Within r2SCAN meta-GGA, ScNbPd2Sn2 (R3m, rhombohedral) is found to have a density of 7.90 g/cm³, an energy above competing phases of 10 meV/atom and a cohesive energy of 4.86 eV/atom.

RbLiMnTe2 (I-4m2, tetragonal) was studied in HSE06 hybrid DFT, where its calculated least direct gap equals 3.07 eV.

Hg5Pb (Pmmn, orthorhombic) was studied in r2SCAN+rVV10, where its shear modulus equals 3 GPa and its Young's modulus equals 10 GPa.

Sc8C2N3(111) (C2/m, monoclinic) was studied in r2SCAN meta-GGA, where its work function equals 3.12 eV.